Simulation summary

With r²SCAN, we obtain for ordered BaIn₁.₅Ga₂.₅ in P4̄m2 a mean Bader basin volume (Ba) of 27.8 Å³, a mean Bader basin volume (In) of 27.8 Å³ and a mean Bader basin volume (Ga) of 23.0 Å³.
With r²SCAN, we obtain for Ta₅Fe₄Ru in P4/mmm an elastic constant (C11) of 354 GPa, an elastic constant (C12) of 155 GPa, an elastic constant (C13) of 159 GPa, an elastic constant (C33) of 341 GPa, an elastic constant (C44) of 77.6 GPa and an elastic constant (C66) of 80.7 GPa.
With r²SCAN, we obtain for barium tetrafluoroborate (Ba(BF₄)₂) in R3̄m a field gradient Vzz (Ba) of -5.32 ×10²¹ V/m², a field gradient's asymmetry (Ba) of 0.00, a quadrupole coupling size (Ba) of 30.3 MHz, a highest NQR line (Ba) of 15.2 MHz, a field gradient Vzz (B) of -0.163 ×10²¹ V/m² and a field gradient's asymmetry (B) of 0.00.
With r2SCAN+rVV10, we obtain for Cs₂K₃AuP₂ in P6₃/mmc a mean Bader charge (Cs) of 0.64 e, a mean Bader charge (K) of 0.74 e, a mean Bader charge (Au) of -0.77 e and a mean Bader charge (P) of -1.37 e.
With r²SCAN, we obtain for HfTi₂ in P6/mmm a log moment slope with log volume of 3.55 and a hydrostatic bulk modulus of 104 GPa.
Calculations on La₃Cu₂Au₃ in Cmcm with r²SCAN yield a permittivity at 633 nm (ε1) of -8.1 and a permittivity at 633 nm (ε2) of 12.
Calculations on RbUF₅ in P2₁/c with r2SCAN+U yield a magnetisation of 0.20 T.
With r²SCAN, we obtain for Y₂ScAs₂ in P4/mbm a states at the Fermi level of 0.70 per eV per atom.
Calculations on CsK₂MnBr₅ in I4/mcm with r2SCAN+U+rVV10 yield an electron mass (in the ab plane) of 5.7 m_e and an electron mass (along c) of 5.1 m_e.
Calculations on Sr₅Cu₂In in I4/mcm with r²SCAN yield a mean Bader charge (Sr) of 1.16 e, a mean Bader charge (Cu) of -1.55 e and a mean Bader charge (In) of -2.72 e.
Calculations on magnesium oxalate (MgC₂O₄) in P2₁/c with r²SCAN yield a nearest neighbours (C–O) of 1.25 Å and a nearest neighbours (Mg–O) of 2.00 Å.
Calculations on SrLa2WO7 in P21/c with r²SCAN yield a field gradient Vzz (Sr) of 7.28 ×10²¹ V/m², a field gradient's asymmetry (Sr) of 0.28, a quadrupole coupling size (Sr) of 53.7 MHz, a highest NQR line (Sr) of 8.89 MHz, a field gradient Vzz (W) of -9.61 ×10²¹ V/m² and a field gradient's asymmetry (W) of 0.46.
Calculations on KSc₂InS₄ in P6̄m2 with HSE06 yield a theoretical least direct gap of 2.77 eV and a theoretical band gap with spin-orbit coupling of 1.83 eV.
With r²SCAN, we obtain for CrCoNi in Imm2 a nearest neighbours (Co–Ni) of 2.47 Å and a nearest neighbours (Cr–Co) of 2.50 Å.
Calculations on LiCoCl₃ in P2₁/m with r2SCAN+U+rVV10 yield an electron mass (at 9° from [101]) of 20 m_e and an electron mass (along b) of 37 m_e.
With r²SCAN, we obtain for MnFeRu2 in P4/mmm a shear modulus of 102 GPa, a Young's modulus of 265 GPa, a Poisson ratio of 0.30, a density of 9.83 g/cm³, a hydrostatic bulk modulus of 217 GPa and a universal anisotropy index of 1.5.
With r²SCAN, we obtain for Zr₃PdN in Cmcm a unscreened plasma energy of free electrons of 3.36 eV, a least unscreened plasma energy over polarisations of 2.86 eV, a lowest plasmon of 14.88 eV, a plasmonic quality −ε1/ε2 at 633 nm of 0.05, a sunlight absorbed by an opaque piece of 44 % and a daylight through a 10 nm film of 25 %.
With r²SCAN, we obtain for RbAg₂F₇ in C2/c a volume of 17 Å³/atom.
Calculations on Mn3Pt in P63/mmc with r²SCAN yield an electrons per atom (filled shells, Mn 3d) of 5.6, a band centre from the Fermi level (filled shells, Mn 3d) of -3.41 eV, an electrons per atom (filled shells, Pt 5d) of 9.1 and a band centre from the Fermi level (filled shells, Pt 5d) of -4.05 eV.
Calculations on CaCuScSe3 in Cmcm with r²SCAN yield an electron mass (along a) of 0.43 m_e, an electron mass (along b) of 1.6 m_e and an electron mass (along c) of 1.6 m_e.
With r2SCAN+rVV10, we obtain for CuP₄S₃Br in P1̄ an energy above hull of 0.0 meV/atom, a cohesive energy of 3.48 eV/atom and a density of 2.87 g/cm³.
Calculations on KBeH₃ in P2₁/c with r²SCAN yield a mean Bader basin volume (K) of 21.8 Å³, a mean Bader basin volume (Be) of 2.2 Å³ and a mean Bader basin volume (H) of 14.4 Å³.
Calculations on Pd₅AuP in P4/mmm with r²SCAN yield a volume of 15 Å³/atom.
Calculations on Sr₄Zr₄O₁₁ in P1 with r²SCAN yield a shear modulus of 79.2 GPa, a Young's modulus of 200 GPa, a Poisson ratio of 0.26, a density of 5.31 g/cm³, a hydrostatic bulk modulus of 140 GPa and a universal anisotropy index of 0.13.